DFT results

Q: What does hybrid DFT (HSE06) give for the Ni$_5$Si(0 1 0) surface (space group Cmmm, No. 65) (20.4 Å slab) (remark: doubtful)?
A: The E$_{vac}$ − E$_F$ is 4.63 eV.

Q: What does DFT-LDA give for the (100) surface of Ag5Cu4 (space group Fmm2) (7.8 Å film)?
A: The E$_{vac}$ − E$_F$ is 4.48 eV.